## triclinic C18H4Cl4As4S4 (P-1)
r2SCAN+D3(BJ) results
distance from H to its farthest first-shell neighbor: 1.084 Å

## rhombohedral GeCl3 (R-3), under 2 GPa
rev-vdW-DF2 results
volume: 25.8 Å³/atom

## Ag (Fm-3m), +1.5% biaxial strain in the (111) plane, other dimensions held
MS-PBEl results
DOS within ~0.2 eV of E_F: 0.268 states/eV per atom
avg. Fermi velocity v_F: 14.20 10⁵ m/s
strain energy per atom: 5.075 meV atom⁻¹
mean biaxial stress (tension positive): 3.133 GPa

## tetragonal NaCu2VS4 (sodium copper vanadium sulfide) (P-42m), uniaxial [110] strain of +1.2%
GGA-PBEsol results
volume: 24.2 Å³/atom